| crystal | space group | system | functional | remark | result |
|---|---|---|---|---|---|
| Se4 Te1 V1 | C2/m | two-dimensional (2D) nanosheet, thickness of 2 layers | HSEsol | - | highest spin moment of any atom 1.737 Bohr magnetons |
| Y<sub>3</sub>Au<sub>2</sub>Zn<sub>3</sub> intermetallic | Cmcm | - | PET-OMAD-S (machine-learned potential) | without LO-TO splitting | highest-frequency Γ mode without LO–TO splitting 199 cm⁻¹ |
| Ti<sub>4</sub>AuInC<sub>2</sub> (titanium gold indium carbide) | P-6m2 | - | DFT-PBEsol | - | elastic tensor component C<sub>33</sub> 288.5 GPa; elastic tensor component C<sub>44</sub> 64.56 GPa; ν<sub>H</sub> 0.284; longitudinal sound velocity v<sub>l</sub> (polycrystalline) 5.778 km s⁻¹; polycrystalline shear wave velocity 3.173 km s⁻¹; elastic Debye temperature θ<sub>D</sub> 436.1 K |
| Pt1 S2 Se2 Sn1 | Cm | two-dimensional (2D) nanosheet, thickness of 4 layers | HISS | doubtful | conduction band minimum below the vacuum level 4.3 eV |